## non-crystalline SiBCN with 8 atom % H (represented by Si28B24N54C8H10), one Kr atom, lowest-energy site in one cell, centered 3.08 Å from the nearest atom of the pristine glass, shortest contact Kr–H 3.08 Å
r2SCAN+rVV10 results
remark: not checked against measurements; the glass is a bond-switching model
dissolution energy (referenced to the free gas, negative if favorable): -0.43 eV
ZPE term in the dissolution energy: 0.01 eV

## densified glassy SiO2, one H2O molecule, lowest-energy site in one cell, centered 1.6 Å from the nearest atom of the pristine glass, shortest contact H–O 1.64 Å
r2SCAN on r2SCAN+rVV10 geometries results
remark: not checked against measurements; the glass is a bond-switching model
dissolution energy (referenced to the free gas, negative if favorable): -0.45 eV

## silicon (amorphous, hydrogenated, 10 at.% H, cell formula H12Si108), one Ne atom, lowest-energy site in one cell, centered 2.9 Å from the nearest atom of the pristine glass, shortest contact Ne–Si 2.96 Å
rev-vdW-DF2 on r2SCAN+rVV10 geometries results
remark: not checked against measurements; a learned potential made the glass
dissolution energy (referenced to the free gas, negative if favorable): 0.16 eV

## Si36N22C28H54 model of a-SiCN:H at 39 at% H, one NO molecule, lowest-energy site in one cell, centered 2.76 Å from the nearest atom of the pristine glass, shortest contact N–H 2.49 Å
rev-vdW-DF2 on r2SCAN+rVV10 geometries results
remark: not checked against measurements; the glass is a bond-switching model; the search can miss sites where the gas takes an electron or reacts
dissolution energy (referenced to the free gas, negative if favorable): -0.43 eV

## NiAl (Pm-3m), bound S–vacancy pair, with the vacancy on the Al site,, S coordinated by 8 Ni and 6 Al, vacancy formation energy included, S referenced to S2 gas and removed Al to elemental Al
RPBE on rescaled r2SCAN geometries results
remark: not checked against measurements
energy of solution ΔE_sol (ZPE not included): 2.08 eV
zero-point-corrected dissolution energy (zero-point term from r²SCAN): 2.07 eV

## NbN (P-6m2), Ru on N's site, rich limits set by the pure elements or spontaneous vacancies, ignoring other compounds
RPBE on r2SCAN geometries results
remark: not checked against measurements; may not be converged with the cell's size
dissolution energy of Ru from bulk Ru (Nb-rich): 7.03 eV
dissolution energy of Ru from bulk Ru (N-rich): 8.94 eV

## extra aluminum atom in CH2-bridged organosilicate glass (SiCOH) with a CH2 bridge fraction of 0.25, q = +3, midgap Fermi level, mean over the most stable site in each supercell
DD-PBE0 on r2SCAN geometries results
remark: not checked against measurements; the glass is a bond-switching model
solution energy relative to a free aluminum atom: 1.51 eV

## an extra Co atom in organosilicate glass (SiCOH) with two methyl groups to three Si, charge +1, Fermi level at mid-gap, mean over cells' lowest sites
r2SCAN+rVV10 on r2SCAN geometries results
remark: not checked against measurements; the glass is a bond-switching model
solution energy with respect to elemental bulk Co: 2.66 eV
solution energy relative to a free cobalt atom: -2.23 eV

## WC (P-6m2), manganese at an interstitial site
PBEsol on r2SCAN geometries results
remark: not checked against measurements
Mn defect formation energy (reference: elemental bulk Mn): 6.51 eV

## TiN (Fm-3m), palladium substitutional on nitrogen, chemical-potential range limited by precipitation of the pure elements or by vacancies forming spontaneously, without other compounds as competing phases
PBEsol on r2SCAN geometries results
remark: not checked against measurements
dissolution energy of Pd from bulk Pd (Ti-rich): 4.08 eV
dissolution energy of Pd from bulk Pd (N-rich): 6.62 eV

## Si32P4O74 supercell representing PSG with Si/P = 8, one H2 molecule, lowest-energy site in one cell, centered 2.94 Å from the nearest atom of the pristine glass, shortest contact H–O 2.75 Å
r2SCAN on r2SCAN+rVV10 geometries results
remark: not checked against measurements; the glass is a bond-switching model
dissolution energy (referenced to the free gas, negative if favorable): -0.05 eV

## ordinary-density a-SiO2 from a bond-switching model, with one extra Ca atom, charge state 0, ground-state site in each structural model, averaged over models
PBEsol on r2SCAN geometries results
remark: not checked against measurements; the glass is a bond-switching model
solution energy with respect to elemental bulk Ca: -0.70 eV
solution energy relative to a free calcium atom: -2.81 eV

## TaN (P-6m2), cobalt substitutional on nitrogen, chemical-potential range limited by precipitation of the pure elements or by vacancies forming spontaneously, without other compounds as competing phases
optB86b-vdW on r2SCAN geometries results
remark: not checked against measurements
dissolution energy of Co from bulk Co (Ta-rich): 5.24 eV
dissolution energy of Co from bulk Co (N-rich): 7.91 eV

## amorphous carbon-doped silicon oxide (SiCOH) with a methyl/Si molar ratio of unity (represented by Si22C22O33H66), one CH4 molecule, most stable site in a single supercell, center 2.07 Å from the nearest unperturbed host atom, shortest guest–host distance d(H–H) = 2.50 Å
rev-vdW-DF2 on r2SCAN+rVV10 geometries results
remark: not checked against measurements; the glass is a bond-switching model
dissolution energy (referenced to the free gas, negative if favorable): -0.22 eV

## extra sodium atom in H-free silicon oxycarbide glass containing 9% C, q = +1, midgap Fermi level, mean over the most stable site in each supercell
DD-PBE0 on r2SCAN geometries results
remark: not checked against measurements; the glass is a bond-switching model
solution energy relative to a free sodium atom: -2.94 eV

## amorphous SiO2 with one OH group per six Si atoms (Si36O75H6 model), one HCl molecule, lowest-energy site in one cell, centered 2.79 Å from the nearest atom of the pristine glass, shortest contact H–O 1.69 Å
PBE0-D3(BJ) on r2SCAN+rVV10 geometries results
remark: not checked against measurements; the glass is a bond-switching model
dissolution energy (referenced to the free gas, negative if favorable): -0.40 eV

## extra molybdenum atom in phosphosilicate glass with a 1:8 P-to-Si ratio, charge state 0, ground-state site in each structural model, averaged over models
r2SCAN+rVV10 on r2SCAN geometries results
remark: not checked against measurements; the glass is a bond-switching model
solution energy with respect to elemental bulk Mo: 2.79 eV
solution energy relative to a free molybdenum atom: -3.19 eV

## W2C (P-31m), molybdenum substitutional on tungsten
RPBE on r2SCAN geometries results
remark: not checked against measurements
defect formation energy of dissolved Mo, chemical potentials fixed by bulk Mo and bulk W: -0.23 eV

## Ti2AlC (P6_3/mmc), silver at an interstitial site
PBEsol on r2SCAN geometries results
remark: not checked against measurements
Ag defect formation energy (reference: elemental bulk Ag): 1.14 eV

## TiSi2 (Fddd), bound P–vacancy pair, with the vacancy on the Ti site,, P with 7 Si and 4 Ti neighbors, one Si having left its site to become an antisite on the Ti sublattice, including vacancy formation, P and Ti chemical potentials from gaseous P2 and pure Ti
r2SCAN+rVV10 on rescaled r2SCAN geometries results
remark: not checked against measurements
energy of solution ΔE_sol (ZPE not included): 3.12 eV
zero-point-corrected dissolution energy (zero-point term from r²SCAN): 3.14 eV

## Cu (Fm-3m), boron at an interstitial site, lowest-energy site, B coordinated by 6 Cu, relative to α-rhombohedral B
r2SCAN results
remark: this method missed its lab check on heats of solution
energy of solution ΔE_sol (ZPE not included): 1.69 eV

## extra gallium atom in organosilicate glass (SiCOH) in which every Si bears one methyl group, q = +1, midgap Fermi level, mean over the most stable site in each supercell
HSE06 on r2SCAN geometries results
remark: not checked against measurements; the glass is a bond-switching model
solution energy relative to a free gallium atom: -1.22 eV

## CoAl (Pm-3m), bound F–vacancy pair, with the vacancy on the Co site,, F neighboring 1 Co and 4 Al, vacancy creation included, reference states: F2(g) for added F, elemental cobalt for removed Co
r2SCAN+rVV10 on rescaled r2SCAN geometries results
remark: not checked against measurements; run without spin, though r2SCAN would give the crystal moments
energy of solution ΔE_sol (ZPE not included): -0.40 eV
zero-point-corrected dissolution energy (zero-point term from r²SCAN): -0.40 eV

## an extra Au atom in amorphous W2C, relaxed from the largest voids, mean over sites
RPBE on r2SCAN geometries results
remark: not checked against measurements; a learned potential made the glass; the glass settled further at some sites
solution energy with respect to elemental bulk Au: 2.16 eV

## extra antimony atom in CH2-bridged organosilicate glass (SiCOH) with a CH2 bridge fraction of 0.25, q = +3, midgap Fermi level, mean over the most stable site in each supercell
r2SCAN results
remark: not checked against measurements; the glass is a bond-switching model
solution energy with respect to elemental bulk Sb: 9.56 eV
solution energy relative to a free antimony atom: 7.02 eV

## extra lanthanum atom in organosilicate glass (SiCOH) in which every Si bears one methyl group, q = +1, midgap Fermi level, mean over the most stable site in each supercell
r2SCAN results
remark: not checked against measurements; the glass is a bond-switching model
solution energy with respect to elemental bulk La: -0.39 eV
solution energy relative to a free lanthanum atom: -4.32 eV

## extra Cu atom in methyl-doped organosilicate glass (SiCOH) at one CH3 to three Si, charge state 0, ground-state site in each structural model, averaged over models
r2SCAN+rVV10 on r2SCAN geometries results
remark: not checked against measurements; the glass is a bond-switching model
solution energy with respect to elemental bulk Cu: 3.49 eV
solution energy relative to a free copper atom: -0.65 eV

## F-doped silicon oxide (SiOF) with 7 at.% F (amorphous Si36F8O68 model), one NO molecule, lowest-energy site in one cell, centered 2.82 Å from the nearest atom of the pristine glass, shortest contact O–F 2.89 Å
r2SCAN on r2SCAN+rVV10 geometries results
remark: not checked against measurements; the glass is a bond-switching model; the search can miss sites where the gas takes an electron or reacts
dissolution energy (referenced to the free gas, negative if favorable): -0.12 eV

## RuAl (Pm-3m), tin substitutional on ruthenium
PBEsol on r2SCAN geometries results
remark: not checked against measurements; may not be converged with the cell's size
defect formation energy of dissolved Sn, chemical potentials fixed by bulk Sn and bulk Ru: 1.15 eV

## Mo2N (I4_1/amd), ruthenium substitutional on molybdenum, chemical-potential range limited by precipitation of the pure elements or by vacancies forming spontaneously, without other compounds as competing phases
optB86b-vdW on r2SCAN geometries results
remark: not checked against measurements; the host's order may not be its lowest; the perfect host can distort, which makes this less sure; may not be converged with the cell's size
dissolution energy of Ru from bulk Ru (Mo-rich): 0.38 eV
dissolution energy of Ru from bulk Ru (N-rich): 0.13 eV

## TiAlN2 (I41/amd), Ni on Ti's site, an ordered alloy
optB86b-vdW on r2SCAN geometries results
remark: not checked against measurements
defect formation energy of dissolved Ni, chemical potentials fixed by bulk Ni and bulk Ti: 4.23 eV

## Si28B6P4O75 glass (a borophosphosilicate with Si, B and P in the atomic proportions 14:3:2), one HCl molecule, lowest-energy site in one cell, centered 3.12 Å from the nearest atom of the pristine glass, shortest contact H–O 1.72 Å
r2SCAN+rVV10 results
remark: not checked against measurements; the glass is a bond-switching model; for the intact gas, which may also react with the glass
dissolution energy (referenced to the free gas, negative if favorable): -0.59 eV
ZPE term in the dissolution energy: 0.06 eV